{"formula": "NaGeSb", "sg": "P63mc", "case": "under biaxial strain of -1% in the (0001) plane", "xc": "PET-OMat-S (machine-learned potential)", "lowest ω_opt(Γ) (< 0 if imaginary) [1/cm]": 28.32}
{"formula": "Ru2W3C2N3", "sg": "P-6m2", "case": "same cell size and shape as Nb2W3C2N3", "xc": "SCAN", "average DOS within approximately ±0.2 eV of the Fermi level [states/eV per atom]": 0.779}